We ran r²SCAN shifted to the HSE06 gap on Ba6Sc2Ti4O17 [P63/mmc] and found that its RI (long-wavelength limit) is 2.02, its high-frequency dielectric constant is 4.08, its 589 nm refractive index is 2.07, its optical birefringence (λ → ∞) is 0.052, its birefringence value (Δn) at λ = 589 nm is 0.055 and its V-number is 31.